Simulation summary

Formula; Space group; Theory; Remark; Alloy formation enthalpy from the P4/nmm parent compounds RbLiBr2 and RbNaBr2 [meV per atom]
Rb2NaLiBr4; P4mm; LDA; doubtful: it includes the strain energy of another functional's geometry; 3.342